First-principles data

One impact of a neutral 15 eV Ar atom on single-layer MoS₂ (incident along the normal, on a line that passes 1.44 Å from S at the top and 1.89 Å from S at the top, slab at 0 K) was studied in RPBE molecular dynamics (remark: not checked against measurements; one trajectory, not a mean), where its greatest depth of the Ar (below the host's highest atom, negative above it) equals -0.50 Å and its greatest recoil energy of any of the slab's atoms equals 2.02 eV.
Within r²SCAN molecular dynamics, one impact of a neutral 50 eV Ar atom on adsorbate-free buckled-dimer Si(100)-p(2×2) surface (incident along the normal, on a line that passes 1.79 Å from Si at the top and 0.84 Å from Si 1.4 Å below the top, slab at 0 K) (remark: one trajectory, not a mean) is found to have a greatest depth of the Ar (below the host's highest atom, negative above it) of 2.78 Å, a closest approach of the projectile to any Si atom of 1.51 Å and a greatest recoil energy of any of the slab's Si atoms of 12.03 eV.
One impact of a neutral 25 eV Ar atom on free sheet of graphene (incident along the normal, on a line that passes 1.10 Å from C at the top and 1.11 Å from C at the top, slab at 0 K) was studied in r²SCAN molecular dynamics (remark: one trajectory, not a mean), where its greatest depth of the Ar (below the host's highest atom, negative above it) equals -0.85 Å, its closest approach of the projectile to any C atom equals 1.83 Å and its greatest recoil energy of any of the slab's C atoms equals 2.69 eV.
Within r²SCAN molecular dynamics, one impact of a neutral 35 eV Ar atom on pristine (-111) facet of m-HfO₂ (incident along the normal, aimed at a point 0.1 Å from the highest atom, which is O, on a line that passes 0.10 Å from O at the top and 1.82 Å from Hf 0.9 Å below the top, slab at 0 K) (remark: one trajectory, not a mean) is found to have a greatest depth of the Ar (below the host's highest atom, negative above it) of -0.23 Å, a closest approach of the projectile to any Hf atom of 2.40 Å, a closest approach of the projectile to any O atom of 1.46 Å, a greatest recoil energy of any of the slab's O atoms of 12.77 eV and a greatest recoil energy of any of the slab's Hf atoms of 2.90 eV.